[DFT-PBEsol] rhombohedral BaGa2ZrO6 (space group R32): energy of formation = -2.42 eV per atom
[revPBE] rhombohedral ordered Mg0.5Zn0.5O (space group R-3m), -0.8% biaxial strain in the (0001) plane: volume = 10.0 Å³ per atom
[DFT-PBEsol] rock-salt VN (space group Fm-3m), on the lattice of TiN (remark: without LO-TO splitting): top optical phonon = 253 cm⁻¹
[HSE06@PBE] orthorhombic Rb2PdTe2 (space group Immm), +1.5% biaxial strain in the (001) plane: calculated band gap = 0.92 eV
[DFT-PBE] ZrSiO4 (space group P4/nbm), +3% shear strain between [100] and [001] (remark: doubtful): hole mass (harmonic mean over directions) = 1.940 m_e
[DFT-PBE] orthorhombic Hf2CSi (space group Pmm2): lattice constant a = 3.040 Å, lattice constant b = 3.213 Å, lattice constant c = 6.720 Å, density = 10.05 g/cm³, mean distance to the nearest neighbour = 2.432 Å
[BLYP] monoclinic CoZnO2 (space group Cm), -2% biaxial strain in the (001) plane: volume = 12.4 Å³ per atom
[rSCAN] Cu (space group Fm-3m), at 10 GPa: density of states within about 0.2 eV of the Fermi level = 0.273 states/eV per atom, mean Fermi velocity = 11.73 10⁵ m/s
[PET-OMat-S (machine-learned potential)] trigonal Ni2CuPb (space group P3m1): energy of formation = 0.20 eV per atom
[DFT-r2SCAN] Heusler MnRu2Si (space group Fm-3m), -1.5% biaxial strain in the (001) plane: density of states within about 0.2 eV of the Fermi level = 0.511 states/eV per atom, mean Fermi velocity = 3.820 10⁵ m/s, spin polarisation near the Fermi level = 88.69 %, largest spin moment on one atom = 3.320 μB
[DFT-PBEsol] hexagonal AgAuSe (space group P63/mmc): lowest optical phonon at the zone centre (negative if imaginary) = -44.27 cm⁻¹
[PET-MAD-S 1.6 (machine-learned potential)] tetragonal calcium titanate perovskite, +1.5% uniaxial strain along [100]: energy relative to the unstrained cell = 1.936 meV/atom, uniaxial stress, positive in tension = 3.655 GPa
[PBE+D3(BJ)] orthorhombic CuRuPCl (space group Pmm2): energy of formation = 0.10 eV per atom
[DFT-PBEsol] rhombohedral Li4Fe3CoO8 (space group R-3m), +1% uniaxial strain along [0001]: spin polarisation near the Fermi level = 1.20 %, largest spin moment on one atom = 3.588 μB
[r2SCAN+rVV10] YLuO3 (space group R32) (remark: doubtful): hole mass (harmonic mean over directions) = 1.768 m_e
[DFT-PBE] ZrNiSi2 (space group Pmn21): volume = 14.5 Å³ per atom